Computed values

Formula  Space group  Case  Functional  Remark  Energy of formation [eV]
Cd1 Lu4 Pt1  F-43m  V_Cd× center, 24-atom cell, from the pure elements  r2SCAN  -  2.11
LaYNi4Ga2  P-6m2  neutral Ga interstitial, 32-atom cell, from the pure elements  LDA  doubtful: it includes the strain energy of another functional's geometry  -0.07
Ca3Cu2Ni2As4  P-3m1  neutral Cu-on-As antisite (4-fold site), 33-atom cell, from the pure elements  OFR2  doubtful: it includes the strain energy of another functional's geometry  2.57
Hf2 Te6 Ti1  P-3m1  V_Te× center (site 1 of 3), 36-atom cell, from the pure elements  PET-OMat-S (machine-learned potential)  doubtful: it includes the strain energy of another functional's geometry  2.70
Al2 Mo2 Ti1  P4/mbm  V_Al× center, 30-atom cell, from the pure elements  r2SCAN  -  3.21
Al1 Hf1 Ni1 Pd1  P-6m2  Ni_Pd× center, 32-atom cell, from the pure elements  PBEsol  -  0.37
Ag1 Ca1 La1 Se3  P21/m  V_Se× center (next to 1 Ag), 24-atom cell, from the pure elements  SCAN+rVV10  doubtful: it includes the strain energy of another functional's geometry  3.48
C4 Mo1 Ta4 V1  P-1  Vac_Ta× center (site 1 of 2), 30-atom cell, from the pure elements  PET-OMat-S (machine-learned potential)  -  3.55
In1 Pt6 W1  P4/mmm  W_In× center, 32-atom cell, from the pure elements  PBEsol  -  2.01
C4 Ti7 Zr1  Pm  V_Ti× center (site 5 of 5), 36-atom cell, from the pure elements  r2SCAN  -  4.51
Ga1 In7 Se5 Te3  P3m1  V_In× center (site 2 of 7), 48-atom cell, from the pure elements  rVV10  -  1.67
Se2 Zr1  P63/mmc  V_Se× center (site 2 of 2), 36-atom cell, Se-rich  rVV10  -  1.84